Formula	Space group	Case	Functional	Remark	Result	experiment
BaSnO3	Cmcm	-	r2SCAN	-	minimum optical phonon frequency ω_min at the Γ point (imaginary modes negative) -41.11 1/cm; average high-frequency dielectric constant 4.061; zero-frequency electronic refractive index (directional average) 2.015	BaSnO3 (Pm-3m): refractive index 1.92 (single crystal, at 1800 nm, melt-grown); BaSnO3 (cubic perovskite, Pm-3m): electronic permittivity 3.39 (single crystal, melt-grown, ellipsometry)
CdSnTeO6	P312	-	BEEF-vdW	-	formation energy from the elements -1.29 eV per atom	-
Ti2ZnGe3	Amm2	-	LDA	-	density of electronic states g(E) within roughly 0.2 eV on either side of the Fermi level 0.519 states/eV per atom	-
TaNb3C2N2	P3m1	-	optB86b-vdW	-	calculated Eg 0.00 eV	-
HfTiMoCu	F-43m	-	PBEsol	-	calculated Eg 0.00 eV	-
ScBiV2O8	I-4m2	-	PET-OMat-S (machine-learned potential)	-	atomic volume 13.5 Å³ per atom	-
Mg2In2Se5	P-3m1	-	r²SCAN+D4	-	atomic volume 25.7 Å³ per atom	-
YLu3Sb2Se2	Cm	-	PBEsol	-	minimum optical phonon frequency ω_min at the Γ point (imaginary modes negative) 63.53 1/cm	-
Au2Pd2SnSb	R3m	-	PET-OMAD-S (machine-learned potential)	-	atomic volume 20.4 Å³ per atom	-
MgSe	Cmc21	-	LDA	-	atomic volume 25.4 Å³ per atom	-
Nb2PtAl3	Cmmm	-	PBEsol	-	minimum optical phonon frequency ω_min at the Γ point (imaginary modes negative) 68.52 1/cm	-
Sr2AgAuCu2Si4	C222	-	r2SCAN	-	cell length a 6.060 Å; length of lattice vector b 10.14 Å; c 6.075 Å; mass density 6.398 g/cm³; average nearest-neighbor distance 2.619 Å	-
CdY2SiO6	R-3	-	SevenNet-l3i5 (machine-learned potential)	-	Hill-averaged shear modulus GH 48.00 GPa; modulus of elasticity (Hill average) 128.1 GPa; elastic stiffness constant C11 254.3 GPa; elastic stiffness constant C12 128.6 GPa; elastic stiffness constant C13 54.70 GPa; elastic stiffness constant C33 202.4 GPa	-
D022 NbAl3	-	-0.5% uniaxial strain parallel to [100]	PBEsol	-	minimum optical phonon frequency ω_min at the Γ point (imaginary modes negative) 174.1 1/cm	-
Cs2KMoBr6	Fm-3m	constrained to the Cs2KMoCl6 lattice	r2SCAN	without LO-TO splitting	ω_max(Γ) 270 1/cm	-
GeSbSe3	R-3	-0.5% uniaxial strain parallel to [1-100]	HSE06+D3(BJ)	-	calculated lowest direct bandgap 0.375 eV; energy relative to the unstrained structure 0.137 meV per atom; stress along the uniaxial loading direction (positive for tension) -0.320 GPa	-
CdZn3Se3Te	P3m1	-	PBEsol	-	incompressibility 56 GPa	-
IrAg7	Fm-3m	+3% (001) biaxial strain, out-of-plane dimension fixed	PBEsol	without LO-TO splitting	ω_max(Γ) 167 1/cm	-
NaCl-type BaTe	-	+1.5% (001) biaxial strain, out-of-plane dimension fixed	HSE06	-	calculated lowest direct bandgap 2.800 eV	-
K3NbS4	I-43m	constrained to the Tl3NbS4 lattice	MGGAC	-	calculated Eg 2.83 eV	-
La2AgIn3	P3m1	P = 1.5 GPa	r²SCAN+SOC	-	atomic volume 27.1 Å³ per atom	-
LaCuGa	C2/m	-	r2SCAN	-	isotropically averaged Drude plasma energy 3.336 eV; mean ρ0 × λ over crystal directions 19.06 10⁻¹⁶ Ω m²	-
BaCo2O6	P-31m	-	LDA	-	density of electronic states g(E) within roughly 0.4 eV on either side of the Fermi level 0.807 states/eV per atom; maximum spin magnetic moment on a single atom 0.000 μB	-
rhombohedral Bi	R-3m	-1.5% uniaxial strain parallel to [1-100]	HSE12s	-	calculated Eg 0.00 eV	unstrained Bi (R-3m): smallest direct gap 0.01 eV (0 K, L-point gap of a semimetal, indirect band overlap)